Calculated properties

[r2SCAN+rVV10] SiH2(NEt2)2 adsorbed on fluorinated rutile TiO2(110), with 5.2 terminal F and 5.2 bridging F per nm², coverage 0.65 per nm², intact (remark: the gap nearly closes, so it's sensitive to the cell and method; the surface is metastable, as it has a lower form; at best metastable, as a reacted form is lower in r2SCAN+rVV10): nearest nonbonded approach of adsorbate H to surface Ti = 3.34 Å, largest change in Si-N bond length on adsorption = 0.024 Å, largest change in Si-H bond length on adsorption = -0.015 Å
[r2SCAN+rVV10] 4-atom palladium cluster adsorbed on the α-cristobalite SiO2(101) surface bearing 2.4 trimethylsiloxy and 2.4 OH groups per nm², lowest form found, unreacted with the surface (remark: this method missed its lab check; may include a change of the surface itself; an atom lies within the surface; this method wrongly makes the bulk metal magnetic): formation energy per atom relative to the bulk metal = 1.96 eV
[B2GP-PLYP-D3(BJ)//ωB97X-D3(BJ)] gas-phase reaction e + WCl5(NiPr2) → WCl5 + NiPr2⁺ + 2e with rearrangement of the cation (remark: not checked against measurements): thermodynamic threshold (T = 0 K) = 6.95 eV
[HSE06 ΔSCF on r2SCAN geometries] amorphous In-Zn oxide (In:Zn = 5:1), In atom (neighbours O at 2.02, 2.14, 2.23 and 2.36 Å; H at 1.75 Å; nearest metal In at 3.16 Å; 1.75 Å from the defect) at an O vacancy with one H 2.1 Å away (charge -1; as H on metal; the missing O was bonded to 3 In; the metals nearest to the vacant site are In at 1.7 Å, In at 1.8 Å, In at 2.2 Å, In at 3.6 Å and In at 3.9 Å) (remark: not checked against measurements; a learned potential made the glass; the structure isn't a minimum in HSE06; metals trap two of the electrons, and in HSE06 such forms are almost never as stable as charge +1; without the cell's charged background, about 0.2 eV higher per unit of positive charge): In 3d core-level binding energy shift relative to the In average in the defect-free film = 0.06 eV
[PBEsol on HSE06 geometries] monoclinic ZrO2, O vacancy paired with a substitutional Nb impurity at the Zr site, charge -2, spin 1/2, on the O site with 4 Zr at a mean 2.21 Å, about C1 symmetry: total spin population on the Nb atoms = 0.63 electrons, total spin population on the O atoms = 0.24 electrons, total spin population on the Zr atoms = 0.14 electrons
[PBE0-D3(BJ) on r2SCAN+rVV10 geometries] HfSiO4 (amorphous), reaction Si-O + CH3OH → Si-OCH3 + H-O of one molecule with one Si-O bond, at one 1.6 Å bond picked for a low transition state, with the attacked Si bonded to 4 O, and the leaving O to 1 Si and 1 Hf at an angle of 151° to the bond (remark: the same calculation in r2SCAN+rVV10 missed its lab check on reaction energies; a learned potential made the glass; other bonds change too; the search is unsure in glasses with a metal; the attacked bond doesn't fully break): net reaction energy E_rxn (reference: molecule in vacuum and empty glass matrix, negative values favorable) = -0.30 eV
[LAK ΔSCF on r2SCAN geometries] Ga-Zn-O in the amorphous phase (Ga:Zn at. ratio 1:1), Ga atom (with a share of the trapped electrons; neighbours O at 1.91, 1.92 and 1.99 Å; nearest metal Zn at 2.53 Å; 1.58 Å from the defect) at an O vacancy with one H 2.5 Å away (charge -1; as H on metal; the missing O was bonded to 1 Ga and 2 Zn; the metals nearest to the vacant site are Ga at 1.6 Å, Zn at 1.7 Å, Zn at 2.2 Å, Ga at 2.9 Å and Ga at 3.3 Å) (remark: not checked against measurements; a learned potential made the glass; metals trap two of the electrons; without the cell's charged background, about 0.2 eV higher per unit of positive charge): Ga 2p core-level binding energy shift relative to the Ga average in the defect-free film = -0.36 eV
[B3LYP-D4/C-PCM with no outer waters] aqueous [V(H2PO4)(OH)(H2O)4]⁺, octahedral, triplet, ligand bound by 1 phosphoryl O, protonated at phosphoryl O ×2; ligand, in any protonation state: phosphate: maximum harmonic vibrational wavenumber = 3812 cm^-1